First-principles data

Task: estimate the rev-vdW-DF2 result for an ordered monolayer of the sulfonic acid C18H38O3S (R-SO3H → RSO3* + ½ H2, R = octadecyl) on clean Pt(111) single-crystal surface (packing density 4.28 molecules/nm², 2 per supercell) (remark: not checked against measurements).
Answer: work function of the bare surface 5.98 eV

Q: What does r2SCAN+rVV10 give for the band of the wag of NH2 bonded to Al (mixed with the torsion of NH3 bonded to Al; torsion of NH2 bonded to Al; the 4th highest in wavenumber of 4 such; 2 modes per cell) on AlN(0001) with a full mixed monolayer on the first-layer Al atoms (75% NH<sub>2</sub>, 25% NH<sub>3</sub>) (simulation cell of 1.0 nm²) (remark: the slab has an unscreened polarization field)?
A: The mean harmonic wavenumber weighted by IR intensity is 561 cm^-1.